First-principles data

When orthorhombic Bi1 Co2 Mn1 (#71) is calculated with hybrid DFT (HSE06), the atomic volume is 15 A^3/atom.
We ran DFT (r2SCAN) on monoclinic Ag2 Na2 S4 Th1 (#12) and found that its atomic volume is 23 A^3/atom.